HfS3Zr (C2/m, monoclinic) (+1.6% uniaxial strain along [100]) was studied in DFT-r2SCAN, where its density of states N(E) averaged over approximately EF ± 0.2 eV equals 0.451 states/eV per atom, its total energy per atom referenced to zero strain equals 1.921 meV per atom and its uniaxial normal stress (compression negative) equals 1.921 GPa.

Ba2ZnAl (Imm2) was studied in DFT-HSE06 (remark: doubtful), where its density of states N(E) averaged over approximately EF ± 0.2 eV equals 0.492 states/eV per atom.

Within DFT-PBEsol, Ti4CN3 (Cmmm) (+1.6% uniaxial strain along [010], other dimensions held) is found to have a density of states N(E) averaged over approximately EF ± 0.2 eV of 0.368 states/eV per atom, a total energy per atom referenced to zero strain of 4.109 meV per atom and a uniaxial normal stress (compression negative) of 8.883 GPa.

Lu4Se3Si (I4/mmm, tetragonal) (on the lattice of Y4SiSe3) was studied in DFT-PBEsol, where its density of states N(E) averaged over approximately EF ± 0.2 eV equals 0.336 states/eV per atom.

GeIr2Ru (Fm-3m, cubic) was studied in TM, where its density of states N(E) averaged over approximately EF ± 0.2 eV equals 1.484 states/eV per atom, its mean Fermi speed equals 2.380 10⁵ m/s, its spin polarization around the Fermi energy equals -36.69 % and its largest on-site spin moment equals 0.914 Bohr magnetons.

CCdZr3 (Cmcm, orthorhombic) was studied in DFT-r2SCAN, where its density of states N(E) averaged over approximately EF ± 0.2 eV equals 0.658 states/eV per atom.

AlGaPd2Sr (I-4m2, tetragonal) was studied in rSCAN, where its density of states N(E) averaged over approximately EF ± 0.2 eV equals 0.471 states/eV per atom.

Within DFT-PBEsol, CuFeGa2Ir2Ti2 (P-4m2, tetragonal) (-0.5% biaxial strain in the (001) plane) is found to have a density of states N(E) averaged over approximately EF ± 0.2 eV of 0.515 states/eV per atom, a spin polarization around the Fermi energy of 23.08 %, a largest on-site spin moment of 1.050 Bohr magnetons, a total energy per atom referenced to zero strain of 0.633 meV per atom and an avg. in-plane stress (+ = tension) of -1.080 GPa.

Within DFT-r2SCAN, As2Bi3Ga3In2 (Imm2, orthorhombic) (-0.75% biaxial strain in the (001) plane) is found to have a density of states N(E) averaged over approximately EF ± 0.2 eV of 0.066 states/eV per atom, a total energy per atom referenced to zero strain of 0.864 meV per atom and an avg. in-plane stress (+ = tension) of -0.551 GPa.

Within v2-sregTM, CaLaMg2 (Fm-3m, cubic) is found to have a density of states N(E) averaged over approximately EF ± 0.2 eV of 0.934 states/eV per atom and a mean Fermi speed of 3.519 10⁵ m/s.

Ti4O5 (I4/m) (+2% biaxial strain in the (100) plane) was studied in GFN1-xTB (tight binding), where its density of states N(E) averaged over approximately EF ± 0.2 eV equals 2.150 states/eV per atom, its total energy per atom referenced to zero strain equals 1.711 meV per atom and its avg. in-plane stress (+ = tension) equals 1.468 GPa.

Within DFT-PBEsol, FeCo3Pd3 (Imm2) (at 12 GPa) is found to have a density of states N(E) averaged over approximately EF ± 0.2 eV of 0.803 states/eV per atom, a spin polarization around the Fermi energy of -64.28 % and a largest on-site spin moment of 2.733 Bohr magnetons.

Within DFT-r2SCAN, MgTiPt4Ga2 (Amm2) (on the lattice of MgScPt4Ga2) is found to have a density of states N(E) averaged over approximately EF ± 0.2 eV of 0.348 states/eV per atom.

Sc2Zn5Cd (Amm2) was studied in DFT-r2SCAN, where its density of states N(E) averaged over approximately EF ± 0.2 eV equals 0.439 states/eV per atom.

FePd3Ti4 (P4/mmm, tetragonal) was studied in TM, where its density of states N(E) averaged over approximately EF ± 0.2 eV equals 1.008 states/eV per atom.

Within vdW-DF2, Ag2La4MgZn (R-3m, rhombohedral) is found to have a density of states N(E) averaged over approximately EF ± 0.2 eV of 1.322 states/eV per atom.

Within rVV10+SOC, Al4Ca2Ge3Li (P-4m2, tetragonal) is found to have a density of states N(E) averaged over approximately EF ± 0.2 eV of 0.383 states/eV per atom.

MoSe4Sn (Cm, monoclinic) (at 4 GPa) was studied in r2SCAN+rVV10, where its density of states N(E) averaged over approximately EF ± 0.2 eV equals 0.364 states/eV per atom.

Within AM05, FeMnNbSc (P4_2/mmc, tetragonal) (+4.5% biaxial strain in the (001) plane, other dimensions held) is found to have a density of states N(E) averaged over approximately EF ± 0.2 eV of 0.981 states/eV per atom, a spin polarization around the Fermi energy of -59.29 %, a largest on-site spin moment of 0.697 Bohr magnetons, a total energy per atom referenced to zero strain of 65.45 meV per atom and an avg. in-plane stress (+ = tension) of 15.20 GPa.

GeI2O2Sn (P4mm, tetragonal) (on the lattice of GeSnO2Br2) was studied in rev-vdW-DF2, where its density of states N(E) averaged over approximately EF ± 0.2 eV equals 0.544 states/eV per atom.

Al4Co3Pt (Pmmm, orthorhombic) (on the lattice of Ru3PtAl4) was studied in DFT-HSE06, where its density of states N(E) averaged over approximately EF ± 0.2 eV equals 0.224 states/eV per atom, its spin polarization around the Fermi energy equals 0.26 % and its largest on-site spin moment equals 1.518 Bohr magnetons.

Within MS1, AsBGa4N4 (R3m, rhombohedral) (at 2 GPa) is found to have a density of states N(E) averaged over approximately EF ± 0.2 eV of 0.116 states/eV per atom.

BiCuSn (R-3m, rhombohedral) (at 3 GPa) was studied in HLE17 (remark: doubtful), where its density of states N(E) averaged over approximately EF ± 0.2 eV equals 0.368 states/eV per atom.

Within HISS, CuGa2NiZn4 (P4/mmm, tetragonal) is found to have a density of states N(E) averaged over approximately EF ± 0.2 eV of 0.219 states/eV per atom.